First-principles data

r2SCAN gives a H–O defect pair (H_i–O_C) in 3C-carborundum in F-43m an E_bind for O_C[+2] + H_i[+1] ⇌ (O_C-H_i)[+3] (> 0 is attractive) of -0.80 eV and an E_bind for O_C[+2] + H_i[−1] ⇌ (O_C-H_i)[+1] (> 0 is attractive) of 1.81 eV.
HSE06 gives the (10-14) facet of AgCrSe2 (silver chromium diselenide) in R3m (terminated by half a plane of Ag, with Se beneath, from the bulk band edges) an EA of 4.15 eV.
r2SCAN+rVV10 gives the (0001) facet of trigonal antimony(III) iodide (terminated by 3 I, with 2 Sb beneath) a surface formation energy of 0.11 J m⁻².
r2SCAN with HSE06 band edges predicts that a H interstitial in L21 Ru2TiSn (defect formation energy minimized over growth conditions) has a defect formation energy of the +1 charge state for EF at the valence band edge of 1.73 eV and a defect formation energy of the 0 charge state for EF at the valence band edge of 2.31 eV.
r2SCAN predicts that Mn2CrO5 in P-1 has a saturation magnetisation μ_0M_s of 0.59 T.
HSE06 predicts that a substitutional C impurity at the O site in Nb2O2(SO4)3 in Pna21 (4a site at (0.21, 0.47, 0.04)) has a (+2/+1) CTL above the VBM of 1.83 eV, a (+2/+1) CTL below the CBM of 2.92 eV, a (+1/0) CTL above the VBM of 3.36 eV, a (+1/0) CTL below the CBM of 1.39 eV, a (0/−1) CTL above the VBM of 4.04 eV and a (0/−1) CTL below the CBM of 0.71 eV.
HSE06 predicts that a H–vacancy defect pair (H_i–v_Hf) in monoclinic hafnium(IV) oxide (remark: the host may rearrange around v_Hf–H_i(-5); v_Hf–H_i(-5) may not be converged) has a (−3/−5) CTL above the VBM of 5.36 eV and a (−3/−5) CTL below the CBM of 0.32 eV.
r2SCAN gives the (110) surface of MgNb2O6 in P42/mnm (ending in 2 O over O) a shift of the outer O atoms toward the vacuum, relative to the slab midplane of -0.04 Å.
r2SCAN gives Mg migration by the vacancy mechanism in In2O3 in Ia-3 (bixbyite, on In's site, paired with a vacancy of In, charge -4) (remark: The guest and the vacancy have formal charges of one sign, so they may repel, and be kept together only by the definition) a migration barrier for 3D percolation of 1.98 eV and a highest transition-state energy among solute hops of 1.54 eV.
r2SCAN with HSE06 band edges predicts that a substitutional O impurity at the S site in AgAlP2S6 in Fdd2 (16b lattice site, (x, y, z) = (0.03, 0.27, 0.66), growth limit where this defect forms most easily) (remark: further charges may be stable) has a midgap formation energy of 0.71 eV.
r2SCAN predicts that the (001) surface of Rh3Te2 in Cmcm (ending in half a plane of Te over Rh) has a work function of 4.51 eV.
r2SCAN predicts that the (111) facet of CsCl-type SmZn (terminated by half a plane of Zn, with Sm beneath) has a shift of the outer Zn atoms toward the vacuum, relative to the slab midplane of -0.38 Å.
HSE06 gives the (100) facet of tetragonal beta-bismuth sesquioxide (O-terminated, with Bi and O beneath, from the bulk band edges) an EA of 3.55 eV.
r2SCAN with HSE06 band edges predicts that a substitutional Sn impurity at the Ga site in MgGaF5 in C2221 has a PL band width W(300 K) for hole capture by the 0 state of 0.93 eV.
r2SCAN with HSE06 band edges gives a missing F atom in La3NbO4Se2F2 in Pnma (Wyckoff position 4c at (0.06, 0.25, 0.83)) (remark: further charges may be stable; By its imaginary polar vibration the perfect crystal would distort at 0 K, and these numbers are for the undistorted form) a PL band width W(300 K) for hole capture by the 0 state of 0.53 eV.
HSE06 predicts that the (01-120) surface of CdGa4Sb4Se in R3m (ending in CdGa4Sb4 over Se, from the bulk band edges) has a valence band maximum below the vacuum level of 4.86 eV.
HSE06 gives a Cd antisite on the Ag site in AgCuCdSnSe4 in I-4 a (+1/0) CTL above the VBM of 0.61 eV and a (+1/0) CTL below the CBM of 0.00 eV.
r2SCAN with HSE06 band edges gives O vacancy in Sc2Mo3O12 in Pbcn (site 8d at 0.24 0.32 0.49) (remark: further charges may be stable) a PL band width W(300 K) for hole capture by the +1 state of 0.70 eV.
r2SCAN with HSE06 band edges gives a missing Hg atom in MgHgSi2P4 in I-4 (remark: further charges may be stable) a zero-phonon transition energy for electron capture by the q = -1 defect of 1.47 eV.
r2SCAN+rVV10 gives a random mixed crystal of Cu0.625Ag0.375InSe2 in I-42d a ΔH_mix of 4.9 meV atom⁻¹, a solid-solution interaction parameter W of 0.083 eV per shared site, a density of 5.77 g cm⁻³ and a deviation from Vegard's law, (V − V_Vegard)/V_Vegard of -0.2 %.
HSE06 predicts that the (011) facet of KCuZrSe3 in Cmcm (Cu-terminated, with 2 Se beneath, from the bulk band edges) has an EA of 4.25 eV.
HSE06 gives a substitutional Mn impurity at the Zn site in Sr2ZnN2 in I4/mmm a (+1/0) CTL above the VBM of 0.68 eV, a (+1/0) CTL below the CBM of 0.99 eV, a (0/−1) CTL above the VBM of 0.78 eV and a (0/−1) CTL below the CBM of 0.89 eV.
r2SCAN+U predicts that the (10-1) facet of Cr(SO4)F in C2/c (O-terminated, with CrSO2F beneath) has a surface formation energy of 0.86 J m⁻².
r2SCAN+rVV10 predicts that a random mixed crystal of AgInSe0.2Te1.8 in I-42d has a mean nearest-neighbor Ag–Te bond distance of 2.77 Å, a mean nearest-neighbor Ag–Se bond distance of 2.65 Å, a mean nearest-neighbor In–Te bond distance of 2.80 Å and a mean nearest-neighbor In–Se bond distance of 2.63 Å.